First-principles data

1. MgCN2 (space group I-42d), (110) surface, 15.8 Å film: rev-vdW-DF2 (remark: doubtful: the cells may differ in a second way, such as a distortion that only some of them made, so their differences needn't come from the stated change) calculated direct band gap 3.978 eV